At the rev-vdW-DF2 level, CHOH adsorbed on Mo(321) with a precoverage of 2.7 CH2CHCH2 nm⁻² (surface cell area 1.11 nm²) shows a nearest surface Mo distance from adsorbate C of 2.17 angstrom, a nearest surface Mo distance from adsorbate O of 2.27 angstrom, a C–H bond distance in the adsorbate of 1.11 angstrom, a C–O bond distance in the adsorbate of 1.50 angstrom and an O–H bond distance in the adsorbate of 1.00 angstrom.